formula	system	method	⟨Z*⟩ of Al [e]	⟨Z*⟩ of Hf [e]	⟨Z*⟩ of O [e]
P21/c HfO$_2$ with 6.25% of the cations replaced by Al, charge-balanced by O vacancies at 1.56% site concentration	+3% biaxial strain relative to the polar phase's (111) plane, lowest-energy orientation for this phase, one Hf$_{30}$Al$_2$O$_{63}$ SQS cell	r2SCAN+rVV10	3.35	5.11	-2.54